Compound	Space group	Method	Energy of formation [eV per atom]
ZrAgZn	P63/mmc	r2SCAN meta-GGA	-0.19
LiGaSi2O6	C2/c	r2SCAN meta-GGA	-2.71
K2Ge2O5	P21/c	HSE06 hybrid DFT	-1.80
antifluorite Rb2Te	Fm-3m	r2SCAN+rVV10	-1.19